Relaxed structures from a DFT study of Ge on As's site at the B core of the 30° Shockley partial in BAs (F-43m)

They can include metastable forms and reference structures, such as a clean host or a free molecule. Learned potentials proposed many of the starting structures, and made any amorphous part.

The defect in the dipole's cell (As287B288Ge, charge -1), relaxed in r2SCAN:
576
Lattice="18.0959 -16.6167 0.8433 17.1672 16.6167 -0.6945 0 0 13.5337" pbc="T T T"
As 10.553 7.953 -0.266
B 12.529 8.639 -0.168
B 24.258 8.637 -0.21
B 14.578 3.107 -0.056
As 14.527 5.179 -0.113
As 20.399 5.177 -0.091
B 16.483 5.866 -0.091
B 22.338 5.874 -0.135
As 16.464 7.939 -0.104
As 22.318 7.935 -0.146
B 18.42 8.625 -0.099
As 12.543 10.724 -0.148
As 18.423 10.696 -0.076
B 14.521 11.403 -0.085
B 20.376 11.382 -0.095
As 18.51 2.413 -0.018
B 20.445 3.109 -0.044
As 14.565 13.48 -0.018
As 20.401 13.454 -0.04
B 16.543 14.169 0.007
As 16.663 -0.352 0.089
B 12.799 0.334 0.078
B 18.592 0.341 0.068
B 22.656 -2.408 0.225
As 10.905 -0.385 0.153
B 10.939 -2.47 0.257
As 24.707 -5.857 0.379
B 9.051 -5.302 0.402
As 9.052 -3.282 0.398
As 26.692 -3.025 0.421
As 7.089 -5.937 0.499
B 26.673 -5.132 0.469
B 5.175 -2.474 0.609
As 5.226 -0.372 0.742
B 28.697 -2.373 0.758
B 3.343 0.352 0.828
As 34.768 -0.353 0.972
B 32.85 0.351 1.018
As 3.544 2.435 1.008
Ge 28.846 -0.299 1.146
B 5.549 3.112 1.083
As 5.593 5.191 1.157
B 29.114 3.18 1.296
As 29.137 5.226 1.324
B 7.579 5.857 1.32
B 25.253 5.912 1.446
B 9.565 8.665 1.39
As 9.648 2.366 1.5
As 27.181 2.505 1.495
As 11.564 5.172 1.496
As 23.323 5.192 1.543
As 13.516 7.947 1.54
As 25.239 7.959 1.452
As 21.436 2.42 1.648
B 11.608 3.093 1.565
B 23.362 3.125 1.586
As 17.47 5.175 1.611
B 13.529 5.868 1.559
B 19.417 5.864 1.601
As 19.396 7.932 1.588
B 15.482 8.632 1.583
B 21.343 8.62 1.558
As 15.492 10.708 1.608
As 21.341 10.682 1.577
B 17.456 11.394 1.626
As 8.094 -0.563 1.748
B 21.532 0.348 1.731
As 15.575 2.413 1.662
B 17.52 3.104 1.661
As 17.495 13.469 1.687
B 19.455 14.162 1.678
B 17.745 -13.474 1.845
As 13.748 -0.36 1.804
As 19.601 -0.349 1.762
As 25.402 -0.288 1.762
B 9.904 0.314 1.81
B 15.677 0.342 1.771
As 15.786 -14.173 1.855
As 17.795 -11.402 1.907
B 19.757 -10.712 1.924
As 19.777 -8.637 1.95
B 15.863 -7.944 1.946
As 15.849 -5.877 1.935
B 17.795 -5.184 1.923
As 17.752 -3.113 1.874
B 13.838 -2.432 1.887
B 19.696 -2.42 1.871
B 13.911 -10.699 1.959
As 13.918 -8.638 1.977
B 21.741 -7.949 1.992
As 21.736 -5.871 1.974
B 11.944 -5.21 1.991
B 23.698 -5.172 2.035
As 11.913 -3.143 1.951
As 23.669 -3.091 1.966
B 25.619 -2.355 2.016
As 25.694 -8.659 2.139
B 10.022 -7.98 2.079
As 10.015 -5.932 2.086
B 8.069 -2.569 2.08
As 27.678 -5.85 2.206
B 6.117 -5.254 2.215
B 27.178 0.552 2.171
As 6.128 -3.202 2.251
B 29.666 -5.187 2.379
As 29.694 -3.103 2.431
B 6.347 0.317 2.412
B 31.702 -2.433 2.525
As 2.383 -0.36 2.502
B 0.465 0.349 2.55
As 31.896 -0.346 2.702
B 30.026 0.354 2.769
As 6.554 2.386 2.768
As 30.081 2.446 2.93
B 28.168 5.922 3.037
B 8.576 3.03 3.094
B 26.211 3.289 3.139
As 8.578 5.14 3.058
As 26.207 5.29 3.136
As 10.553 7.954 3.117
B 10.554 5.856 3.151
B 22.344 5.873 3.246
As 22.321 7.935 3.237
B 12.529 8.639 3.219
B 24.266 8.627 3.173
As 12.542 10.724 3.238
As 12.62 2.403 3.306
As 24.33 2.455 3.28
B 14.573 3.103 3.33
B 20.451 3.107 3.337
As 14.524 5.177 3.271
As 20.404 5.176 3.291
B 16.482 5.866 3.293
As 16.464 7.938 3.279
B 18.42 8.626 3.284
As 18.427 10.698 3.306
B 14.519 11.403 3.303
B 20.382 11.385 3.287
As 20.415 13.458 3.339
B 18.614 0.342 3.447
B 24.354 0.363 3.394
As 18.516 2.413 3.364
As 14.56 13.48 3.369
B 16.537 14.168 3.397
As 18.699 -14.176 3.525
As 16.681 -0.351 3.468
As 22.473 -0.337 3.464
B 12.741 0.334 3.482
B 14.844 -13.461 3.576
B 20.675 -13.477 3.55
As 14.879 -11.396 3.63
As 20.731 -11.404 3.617
B 16.828 -10.705 3.61
As 16.841 -8.635 3.633
B 18.794 -7.945 3.637
As 18.783 -5.874 3.625
B 14.868 -5.189 3.626
B 20.736 -5.185 3.646
As 14.827 -3.121 3.58
As 20.694 -3.113 3.589
B 10.925 -2.458 3.644
B 16.762 -2.422 3.553
B 22.64 -2.407 3.611
As 10.809 -0.393 3.557
B 22.707 -10.722 3.679
As 11.003 -8.652 3.746
As 22.731 -8.638 3.7
B 12.943 -7.95 3.681
As 12.93 -5.889 3.672
B 24.705 -7.949 3.796
As 24.713 -5.852 3.761
B 9.027 -5.238 3.791
B 26.689 -5.131 3.85
As 9.014 -3.171 3.79
As 26.703 -3.024 3.794
As 7.088 -5.934 3.883
B 5.204 -2.478 3.989
B 27.225 0.567 3.994
B 28.738 -2.383 4.128
As 5.341 -0.391 4.1
B 3.414 0.342 4.182
As 34.754 -0.355 4.383
As 28.992 -0.309 4.405
B 32.836 0.348 4.43
As 3.558 2.429 4.382
B 5.556 3.106 4.455
As 5.598 5.189 4.535
B 29.135 3.196 4.644
As 27.214 2.515 4.718
As 29.144 5.238 4.698
B 7.582 5.856 4.701
B 9.565 8.666 4.775
As 9.622 2.356 4.889
As 11.558 5.166 4.881
As 23.32 5.194 4.935
B 13.527 5.863 4.943
B 25.25 5.917 4.858
As 13.516 7.942 4.923
As 25.238 7.962 4.856
B 21.341 8.618 4.941
As 25.524 -0.277 5.015
As 15.579 2.413 5.043
As 21.431 2.42 5.04
B 11.595 3.084 4.95
B 17.522 3.105 5.042
B 23.356 3.128 4.975
As 17.471 5.175 4.993
B 19.418 5.864 4.982
As 19.395 7.931 4.971
B 15.483 8.628 4.966
As 15.495 10.704 4.989
As 21.337 10.679 4.962
B 17.46 11.392 5.008
B 15.688 0.342 5.141
B 21.509 0.348 5.141
As 17.502 13.466 5.066
B 19.463 14.161 5.057
As 15.783 -14.175 5.245
B 17.743 -13.473 5.235
As 13.765 -0.36 5.168
As 19.587 -0.349 5.167
B 9.797 0.302 5.247
As 17.793 -11.401 5.292
B 13.916 -10.694 5.338
B 19.756 -10.71 5.31
As 19.777 -8.635 5.334
B 15.864 -7.943 5.33
As 15.849 -5.876 5.32
B 17.794 -5.184 5.308
As 11.917 -3.144 5.327
As 17.75 -3.114 5.26
As 23.681 -3.079 5.343
B 13.841 -2.432 5.264
B 19.692 -2.421 5.258
As 13.92 -8.634 5.361
B 21.743 -7.946 5.376
As 21.74 -5.866 5.357
B 11.947 -5.211 5.369
B 23.706 -5.165 5.416
B 25.645 -2.343 5.383
As 25.695 -8.659 5.522
B 10.023 -7.981 5.452
As 10.016 -5.934 5.45
B 8.042 -2.562 5.547
As 27.674 -5.848 5.592
B 6.112 -5.26 5.603
As 6.115 -3.211 5.651
B 29.659 -5.183 5.764
As 29.691 -3.096 5.838
B 31.69 -2.431 5.916
As 8.034 -0.558 5.911
As 2.418 -0.362 5.864
B 0.502 0.349 5.916
B 6.234 0.335 5.852
As 31.805 -0.339 6.107
B 29.849 0.379 6.192
As 6.528 2.398 6.163
As 30.029 2.463 6.316
As 8.573 5.142 6.444
B 28.173 5.911 6.419
B 8.566 3.035 6.481
B 26.271 3.118 6.511
As 26.241 5.2 6.511
B 10.552 5.855 6.535
As 10.553 7.953 6.5
B 22.337 5.874 6.631
As 22.318 7.936 6.621
B 12.529 8.637 6.598
B 24.257 8.638 6.558
As 12.545 10.722 6.618
B 24.511 0.379 6.741
As 12.629 2.404 6.685
As 18.509 2.413 6.749
As 24.35 2.44 6.655
B 14.579 3.106 6.711
B 20.444 3.109 6.722
As 14.527 5.177 6.654
As 20.398 5.177 6.676
B 16.484 5.866 6.676
As 16.464 7.938 6.663
B 18.42 8.624 6.668
As 18.424 10.696 6.691
B 14.523 11.4 6.681
B 20.377 11.382 6.672
As 14.57 13.476 6.748
As 20.402 13.453 6.727
As 22.558 -0.337 6.823
B 12.799 0.334 6.845
B 18.591 0.341 6.836
B 16.547 14.167 6.774
As 18.712 -14.177 6.904
B 20.685 -13.479 6.928
B 16.756 -2.423 6.938
As 10.905 -0.385 6.919
As 16.662 -0.352 6.856
B 14.824 -13.473 6.961
As 14.87 -11.401 7.014
As 20.735 -11.405 6.997
B 16.824 -10.709 6.994
As 16.839 -8.637 7.017
B 18.794 -7.946 7.021
As 18.785 -5.873 7.008
B 14.863 -5.189 7.011
B 20.741 -5.182 7.029
As 14.821 -3.12 6.965
As 20.701 -3.107 6.97
B 10.939 -2.47 7.023
B 22.655 -2.407 6.991
B 22.711 -10.725 7.061
As 10.997 -8.651 7.13
As 22.733 -8.64 7.083
B 12.94 -7.953 7.065
As 12.924 -5.89 7.056
As 24.71 -5.851 7.146
B 24.706 -7.95 7.179
B 9.051 -5.301 7.169
B 26.683 -5.128 7.237
As 9.052 -3.282 7.165
As 26.688 -3.015 7.187
As 7.089 -5.936 7.267
B 5.176 -2.474 7.376
B 28.71 -2.373 7.538
As 5.228 -0.372 7.51
B 3.346 0.352 7.595
As 34.775 -0.355 7.737
B 32.858 0.351 7.782
As 3.545 2.435 7.775
B 5.55 3.113 7.85
As 28.857 -0.294 7.917
As 5.594 5.192 7.924
B 29.116 3.184 8.063
As 29.138 5.232 8.091
B 7.579 5.857 8.087
B 25.252 5.912 8.213
As 25.238 7.96 8.22
B 9.566 8.663 8.157
As 9.648 2.366 8.266
As 27.181 2.522 8.255
B 11.608 3.093 8.332
As 11.564 5.172 8.262
As 23.322 5.192 8.31
B 13.53 5.867 8.325
As 13.517 7.945 8.306
B 21.343 8.62 8.326
As 21.341 10.683 8.344
As 15.575 2.413 8.429
As 21.436 2.42 8.415
B 17.52 3.104 8.428
B 23.362 3.126 8.352
As 17.47 5.175 8.378
B 19.417 5.864 8.368
As 19.396 7.932 8.356
B 15.482 8.631 8.35
As 15.493 10.707 8.375
B 17.457 11.393 8.393
B 19.456 14.162 8.445
As 8.094 -0.563 8.516
As 19.601 -0.349 8.53
As 25.399 -0.294 8.522
B 15.677 0.342 8.539
B 21.533 0.348 8.499
As 17.497 13.467 8.455
As 15.79 -14.174 8.621
B 17.749 -13.475 8.612
As 17.752 -3.113 8.641
B 19.696 -2.42 8.638
As 13.747 -0.36 8.571
B 9.904 0.314 8.577
As 17.796 -11.403 8.674
B 13.913 -10.699 8.726
B 19.758 -10.712 8.691
As 13.918 -8.637 8.744
As 19.777 -8.637 8.717
B 15.864 -7.944 8.713
As 15.849 -5.877 8.701
As 21.737 -5.87 8.741
B 17.795 -5.184 8.69
As 11.913 -3.143 8.718
As 23.668 -3.091 8.733
B 13.838 -2.432 8.654
B 10.022 -7.979 8.846
B 21.742 -7.949 8.759
B 11.944 -5.21 8.758
B 23.7 -5.172 8.803
B 8.069 -2.569 8.847
B 25.622 -2.358 8.79
As 25.694 -8.659 8.906
As 10.014 -5.931 8.853
B 27.17 0.569 8.94
As 27.678 -5.852 8.974
B 6.117 -5.254 8.982
As 6.129 -3.202 9.019
B 29.665 -5.191 9.142
As 29.705 -3.11 9.216
B 6.348 0.317 9.179
B 31.71 -2.439 9.292
As 2.385 -0.361 9.268
B 0.468 0.348 9.316
As 31.906 -0.353 9.461
B 30.026 0.345 9.533
As 6.554 2.386 9.535
As 30.08 2.45 9.695
As 8.577 5.14 9.825
B 28.168 5.923 9.804
B 8.576 3.03 9.861
B 26.211 3.284 9.91
As 26.208 5.288 9.902
B 10.554 5.855 9.918
As 10.553 7.953 9.884
B 24.266 8.627 9.941
As 24.329 2.456 10.049
As 14.524 5.177 10.038
B 22.344 5.873 10.014
As 16.464 7.938 10.046
As 22.321 7.935 10.004
B 12.529 8.637 9.982
As 12.542 10.721 10.005
As 12.619 2.403 10.073
As 18.516 2.414 10.131
B 14.573 3.104 10.097
B 20.452 3.107 10.105
As 20.404 5.176 10.059
B 16.481 5.866 10.06
B 18.42 8.626 10.051
As 18.427 10.698 10.073
B 14.519 11.401 10.069
B 20.382 11.385 10.054
As 14.56 13.478 10.143
As 20.415 13.458 10.107
As 16.681 -0.351 10.235
As 22.479 -0.337 10.229
B 12.741 0.334 10.249
B 18.614 0.342 10.214
B 24.366 0.365 10.165
B 16.537 14.168 10.164
As 18.7 -14.177 10.292
B 14.848 -13.467 10.342
B 20.676 -13.477 10.317
As 14.827 -3.121 10.347
B 16.762 -2.422 10.32
As 10.809 -0.393 10.324
As 14.878 -11.398 10.397
As 20.731 -11.404 10.384
B 16.828 -10.707 10.377
B 22.708 -10.723 10.446
As 16.84 -8.636 10.4
B 12.943 -7.95 10.448
B 18.794 -7.946 10.404
As 12.93 -5.889 10.438
As 18.783 -5.874 10.391
B 14.868 -5.189 10.393
B 20.737 -5.185 10.413
As 20.694 -3.112 10.356
B 10.925 -2.458 10.411
B 22.642 -2.408 10.379
As 11.003 -8.651 10.512
As 22.731 -8.639 10.467
As 24.713 -5.853 10.529
B 24.705 -7.95 10.563
B 9.027 -5.238 10.559
B 26.689 -5.135 10.618
As 9.014 -3.171 10.557
As 26.705 -3.029 10.567
As 7.088 -5.933 10.651
B 5.204 -2.478 10.756
B 27.239 0.562 10.762
B 28.741 -2.388 10.903
As 5.341 -0.391 10.868
B 3.413 0.342 10.95
As 34.75 -0.355 11.145
As 3.557 2.429 11.15
As 29.003 -0.313 11.181
B 32.831 0.347 11.2
B 5.556 3.106 11.222
As 5.597 5.188 11.302
B 29.137 3.194 11.417
As 27.217 2.51 11.489
As 29.144 5.236 11.464
B 7.581 5.855 11.468
B 9.564 8.664 11.541
As 11.558 5.167 11.648
B 25.251 5.914 11.626
As 25.239 7.961 11.622
As 9.621 2.356 11.656
B 11.595 3.084 11.717
B 23.356 3.127 11.745
As 23.32 5.194 11.702
B 13.526 5.864 11.709
B 19.418 5.864 11.749
As 13.515 7.943 11.69
As 19.395 7.931 11.738
B 15.482 8.629 11.733
B 21.341 8.618 11.708
As 21.337 10.68 11.729
As 25.533 -0.282 11.786
As 15.579 2.413 11.81
As 21.432 2.42 11.807
B 17.522 3.105 11.809
As 17.471 5.175 11.76
As 15.494 10.705 11.758
B 17.459 11.393 11.775
As 17.5 13.467 11.834
B 19.461 14.161 11.823
As 13.765 -0.36 11.935
As 19.59 -0.349 11.932
B 15.688 0.342 11.908
B 21.514 0.347 11.908
As 15.782 -14.176 12.015
B 17.743 -13.474 12.001
As 17.75 -3.114 12.026
B 13.841 -2.432 12.031
B 19.693 -2.421 12.025
B 9.796 0.302 12.014
As 17.793 -11.402 12.06
B 13.916 -10.695 12.106
B 19.756 -10.71 12.076
As 13.92 -8.635 12.127
As 19.777 -8.635 12.101
B 15.865 -7.943 12.097
B 21.742 -7.946 12.143
As 15.849 -5.876 12.086
As 21.74 -5.866 12.124
B 11.947 -5.211 12.136
B 17.795 -5.184 12.075
As 11.917 -3.144 12.094
As 23.683 -3.08 12.111
B 10.023 -7.981 12.219
As 10.017 -5.934 12.217
B 23.705 -5.166 12.184
B 25.649 -2.35 12.158
As 25.694 -8.661 12.289
B 8.042 -2.562 12.314
As 27.673 -5.851 12.362
B 6.112 -5.26 12.37
As 6.115 -3.211 12.418
B 29.659 -5.186 12.525
As 29.684 -3.107 12.617
As 2.413 -0.361 12.63
B 6.233 0.335 12.619
B 31.683 -2.429 12.684
As 8.034 -0.558 12.678
B 0.496 0.349 12.682
As 31.795 -0.334 12.872
As 6.527 2.398 12.93
B 29.852 0.382 12.962
As 30.033 2.456 13.084
B 8.566 3.035 13.248
As 8.572 5.142 13.211
B 28.174 5.909 13.187
B 26.274 3.113 13.286
As 26.243 5.195 13.278
B 10.552 5.855 13.302
As 24.352 2.438 13.424
B 24.516 0.377 13.514
As 12.629 2.404 13.452
As 22.562 -0.337 13.589
As 18.709 -14.177 13.672
B 14.821 -13.468 13.729
B 20.683 -13.48 13.695
As 14.821 -3.12 13.732
As 20.702 -3.107 13.737
B 16.756 -2.423 13.705
As 14.871 -11.399 13.781
As 20.733 -11.406 13.764
B 16.824 -10.707 13.761
B 22.709 -10.727 13.827
As 16.84 -8.636 13.784
As 22.731 -8.642 13.85
B 12.94 -7.953 13.832
B 18.794 -7.945 13.788
As 12.924 -5.89 13.823
As 18.785 -5.872 13.774
B 14.863 -5.189 13.777
B 20.741 -5.181 13.795
As 10.997 -8.653 13.896
B 24.702 -7.953 13.946
